Task: estimate the PET-OMat-S+D3(BJ) (machine-learned potential) result for Mg2ZnO3 (I4/mmm) (ε_[001] = -1.6%, uniaxial).
Answer: energy relative to the unstrained cell 1.795 meV/atom and uniaxial stress, positive in tension -3.877 GPa

Task: estimate the PET-OMAD-S (machine-learned potential) result for bcc Ta (biaxially strained by -1.5% in the (111) plane, cell otherwise fixed).
Answer: energy relative to the unstrained cell 9.485 meV/atom and mean in-plane stress, positive in tension -5.933 GPa

Q: What does PET-OMAD-S (machine-learned potential) give for CdZn2S3 (P3m1) (+2.4% biaxial strain in the (11-20) plane)?
A: The energy relative to the unstrained cell is 9.295 meV/atom and the mean in-plane stress, positive in tension is 2.912 GPa.

Q: What does DFT (PBEsol) give for Ga4In2PSb5 (P3m1) (+2.4% biaxial strain in the (11-20) plane, other dimensions held)?
A: The energy relative to the unstrained cell is 12.16 meV/atom and the mean in-plane stress, positive in tension is 2.644 GPa.

Q: What does DFT (PBEsol) give for wurtzite InAs (P63mc) (-1% uniaxial strain along [11-20])?
A: The energy relative to the unstrained cell is 0.702 meV/atom and the uniaxial stress, positive in tension is -0.704 GPa.

Q: What does DFT-LDA give for pyrite-type SnO2 (+2.25% shear deformation between [110] and [001])?
A: The energy relative to the unstrained cell is 2.037 meV/atom and the shear stress is 2.636 GPa.

Task: estimate the Tersoff (force field) result for SiC (P42/mnm) (ε_[100] = -2%, uniaxial).
Answer: energy relative to the unstrained cell 4.547 meV/atom and uniaxial stress, positive in tension -6.889 GPa

Q: What does PBEsol+D3(BJ) give for AlBP2 (P3m1) (+2% uniaxial strain along [11-20])?
A: The energy relative to the unstrained cell is 3.376 meV/atom and the uniaxial stress, positive in tension is 3.569 GPa.

Q: What does r2SCAN meta-GGA give for BaSe2S (P-421m) (ε_[100] = -3%, uniaxial)?
A: The energy relative to the unstrained cell is 2.604 meV/atom and the uniaxial stress, positive in tension is -1.006 GPa.

Q: What does DFT-LDA give for Na4AuIBrCl (P2/m) (ε = +1.6% along [001], all other strain components zero)?
A: The energy relative to the unstrained cell is 0.875 meV/atom and the uniaxial stress, positive in tension is 0.686 GPa.

Task: estimate the PET-OMat-S (machine-learned potential) result for MnPt5 (Cmmm) (-2% biaxial strain in the (010) plane).
Answer: energy relative to the unstrained cell 8.804 meV/atom and mean in-plane stress, positive in tension -4.997 GPa

Q: What does DFT (PBEsol) give for Ga4AlP4As (Imm2) (biaxially strained by +1.6% in the (010) plane, cell otherwise fixed)?
A: The energy relative to the unstrained cell is 6.414 meV/atom and the mean in-plane stress, positive in tension is 3.003 GPa.

Task: estimate the DFT (PBEsol) result for α-Li2O (biaxially strained by +0.8% in the (110) plane).
Answer: energy relative to the unstrained cell 0.609 meV/atom and mean in-plane stress, positive in tension 1.503 GPa

Q: What does rVV10 give for AsOF (Pna21) (ε_[001] = +1%, uniaxial) (remark: doubtful: it relaxed to a cell whose proportions differ from the given one's by over 8%)?
A: The energy relative to the unstrained cell is 0.065 meV/atom and the uniaxial stress, positive in tension is 0.128 GPa.

Q: What does r2SCAN meta-GGA give for titanite-type CaGe2O5 (C2/c) (ε_[010] = -1%, uniaxial)?
A: The energy relative to the unstrained cell is 0.925 meV/atom and the uniaxial stress, positive in tension is -2.604 GPa.

Q: What does PET-OMAD-S (machine-learned potential) give for rock-salt HfC (Fm-3m) (+3% biaxial strain in the (111) plane, other dimensions held)?
A: The energy relative to the unstrained cell is 36.29 meV/atom and the mean in-plane stress, positive in tension is 15.43 GPa.

Task: estimate the MACE-MPA-0 (machine-learned potential) result for AcCuOTe (P4/nmm) (-1% biaxial strain in the (001) plane).
Answer: energy relative to the unstrained cell 1.720 meV/atom and mean in-plane stress, positive in tension -1.271 GPa

Q: What does MS0 give for KCd2InSe4 (I-42m) (biaxially strained by +3% in the (001) plane, cell otherwise fixed) (remark: doubtful: it relaxed to a cell whose proportions differ from the given one's by over 8%)?
A: The energy relative to the unstrained cell is 14.33 meV/atom and the mean in-plane stress, positive in tension is 2.437 GPa.

Q: What does r2SCAN meta-GGA give for In4GaPAs4 (R3m) (biaxially strained by +1.5% in the (0001) plane)?
A: The energy relative to the unstrained cell is 4.738 meV/atom and the mean in-plane stress, positive in tension is 1.844 GPa.

Q: What does r2SCAN meta-GGA give for B19 MoRh (ε = +2.4% along [010], all other strain components zero) (remark: doubtful)?
A: The energy relative to the unstrained cell is 13.15 meV/atom.

Q: What does GFN1-xTB (tight binding) give for SnSi3 (Pmmn) (ε_[010] = -3%, uniaxial)?
A: The energy relative to the unstrained cell is 6.843 meV/atom and the uniaxial stress, positive in tension is -3.039 GPa.

Task: estimate the DFT (PBEsol) result for gahnite (ZnAl2O4) (ε_[111] = -1.5%, uniaxial).
Answer: energy relative to the unstrained cell 2.269 meV/atom and uniaxial stress, positive in tension -5.102 GPa

Task: estimate the DFT (PBEsol) result for chalcopyrite ZnGeP2 (biaxially strained by -1.5% in the (001) plane).
Answer: energy relative to the unstrained cell 3.846 meV/atom and mean in-plane stress, positive in tension -2.127 GPa

Q: What does r2SCAN+D3(BJ)-ATM give for Se4O9 (R-3) (biaxially strained by -2% in the (0001) plane)?
A: The energy relative to the unstrained cell is 3.310 meV/atom and the mean in-plane stress, positive in tension is -2.385 GPa.

Task: estimate the DFT (PBEsol) result for orthorhombic AgCNS (biaxially strained by -1% in the (001) plane).
Answer: energy relative to the unstrained cell 0.332 meV/atom and mean in-plane stress, positive in tension -0.280 GPa

Task: estimate the r2SCAN+D3(BJ) result for stibnite Sb2S3 (Pnma) (ε = +2% along [001], all other strain components zero).
Answer: energy relative to the unstrained cell 1.273 meV/atom and uniaxial stress, positive in tension 0.781 GPa

Q: What does CHGNet 0.3.0 (machine-learned potential) give for wurtzite InP (P63mc) (-2.4% biaxial strain in the (11-20) plane)?
A: The energy relative to the unstrained cell is 2.398 meV/atom and the mean in-plane stress, positive in tension is -0.592 GPa.

Task: estimate the DFT-LDA result for YAl2 (P6/mmm) (biaxially strained by -2% in the (0001) plane) (remark: doubtful).
Answer: energy relative to the unstrained cell 8.845 meV/atom

Task: estimate the optB88-vdW result for CaCdAsH (P63mc) (+1.5% uniaxial strain along [11-20]).
Answer: energy relative to the unstrained cell 1.044 meV/atom and uniaxial stress, positive in tension 1.075 GPa

Task: estimate the r2SCAN meta-GGA result for MgIn2GeN4 (I-42m) (biaxially strained by -1.5% in the (100) plane, cell otherwise fixed).
Answer: energy relative to the unstrained cell 6.428 meV/atom and mean in-plane stress, positive in tension -5.210 GPa

Q: What does rVV10 give for Al2Te5 (Cmc21) (+2% biaxial strain in the (001) plane, other dimensions held)?
A: The energy relative to the unstrained cell is 4.770 meV/atom and the mean in-plane stress, positive in tension is 1.074 GPa.

Task: estimate the WC result for BeZn3Te4 (I-42m) (biaxially strained by -1% in the (001) plane).
Answer: energy relative to the unstrained cell 1.470 meV/atom and mean in-plane stress, positive in tension -0.784 GPa